DFT results

formula & symmetry & system & functional & volume per atom [Å³/atom] \\
\hline
palladium nickel oxide PdNiO₂ & R3̄m, rhombohedral & (0001) plane strained biaxially by -1% & r²SCAN & 10.4 \\